Computed values

Task: estimate the r2SCAN+U result for monoclinic ZrFe2F8 in No. 12.
Answer: electron effective mass at 6° from the c axis 2.4 m_e, me* at 6° from the (100) plane normal 6.0 m_e and conduction-band effective mass along b 7.8 m_e

Q: What does r2SCAN meta-GGA give for NiPt3 in Pnma?
A: The electronic density of states at the Fermi level N(EF) is 0.95 per eV per atom.

Task: estimate the r2SCAN meta-GGA result for delta-uranium trioxide.
Answer: shear modulus of elasticity 65.9 GPa, E 174 GPa, Poisson's coefficient ν 0.32, crystallographic density Dx 6.69 g cm⁻³, K 162 GPa and universal elastic anisotropy index 6.2
When UO3 (Pm-3m) is measured, the density is 6.67 g/cm³ (δ, X-ray).

Task: estimate the r2SCAN+rVV10 result for triclinic C6H10Ag2I2N2S2 in No. 2.
Answer: ΔE_hull 181 meV atom⁻¹, cohesion energy 4.05 eV per atom, crystallographic density Dx 3.36 g cm⁻³ and heat of formation with spin-orbit effects included -0.110 eV per atom

Q: What does r2SCAN meta-GGA give for tetragonal Rh3RuCa2Si4 in No. 115?
A: The plasma energy is 4.03 eV, the r.m.s. Fermi speed is 5.63 ×10⁵ m/s, the ρλ is 17.9 ×10⁻¹⁶ Ω m², the minimum plasma frequency is 3.77 eV, the Drude plasma energy (maximum over directions) is 4.50 eV and the ρλ product along the best axis is 16.0 ×10⁻¹⁶ Ω m².

Q: What does r2SCAN+U give for Fe3TiSn2(PO4)6 in R3?
A: The formation energy per atom is -2.28 eV per atom.

Q: What does r2SCAN meta-GGA give for monoclinic RuYF6 in No. 12?
A: The electron density-of-states effective mass is 10 m_e, the effective conduction band density of states (300 K) is 8.4e+20 per cm³, the energy separation to the next conduction band of the same spin is 0.04 eV, the m*_DOS,h is 26 m_e, the NV (300 K) is 3.3e+21 per cm³ and the splitting between the top valence band and the next same-spin band is 0.00 eV.

Task: estimate the r2SCAN meta-GGA result for hexagonal RuZr6Si2 in No. 189.
Answer: width of the hyperbolic frequency range 0.00 eV and absorptive part ε2 of the interband dielectric function averaged from 800 to 2500 nm 46

Q: What does r2SCAN+U give for monoclinic CrP2O6 in No. 15?
A: The mh* (∥ a) is 1.5 m_e and the effective hole mass parallel to b is 1.9 m_e.

Q: What does r2SCAN meta-GGA give for monoclinic aluminum oxyfluoride in No. 14?
A: The bulk modulus B0 is 122 GPa.

Task: estimate the r2SCAN meta-GGA result for cubic CrNi3Se4 in No. 215.
Answer: NN Cr–Se separation 2.32 angstrom and NN Ni–Se separation 2.33 angstrom

Task: estimate the HSE06 hybrid DFT result for trigonal Pb2BaCs3F9 in No. 164.
Answer: calculated energy band gap 5.07 eV

Q: What does r2SCAN+U give for tetragonal BaCuCmO2(BO3) in No. 100?
A: The formation energy per atom is -2.74 eV per atom.

Task: estimate the r2SCAN+rVV10 result for hexagonal K2Pb3C3O9F2 in No. 194.
Answer: NN C–O separation 1.29 angstrom, NN Pb–F separation 2.27 angstrom and NN K–O separation 2.69 angstrom

Task: estimate the r2SCAN+rVV10 shifted to the HSE06 gap result for triclinic C22H24Cl4Cu2N6S2 in No. 2.
Answer: n (λ = 589 nm, E at 53° to a) 1.72, refractive index for 589 nm light polarised at an angle of 20° to the b-axis 1.80 and refractive index n for 589 nm light polarised at 25° to the c axis 1.83

Task: estimate the r2SCAN meta-GGA result for Ti2PdPt in Cmmm.
Answer: electronic density of states at the Fermi level N(EF) 0.70 per eV per atom